Simulation summary

With WC, we obtain for the lanthanum yttrium niobium oxide LaY5Nb2O14 [C2/m] (remark: doubtful: it includes the strain energy of another functional's geometry) a mixing enthalpy with respect to Cmcm La3NbO7 and Cmcm Y3NbO7 of -17.68 meV per atom.